Crystal & Case & Method & Remark & ¹⁷O NMR quadrupolar coupling parameter C_Q [MHz] \\
\hline
InGaZnO4 quenched into the amorphous state at 270 K ps⁻¹ & O atom (bonded to 1 In, 1 Ga and 2 Zn; 3.85 Å from the defect) at interstitial H (charge +1; as a hydroxyl; nearest metals Ga at 2.3 Å, Zn at 2.5 Å, Zn at 2.7 Å, In at 2.8 Å and In at 3.5 Å) & HSE06 on r2SCAN geometries & such values missed their lab check; a learned potential made the glass; includes a lasting rearrangement of the glass & -2.37 \\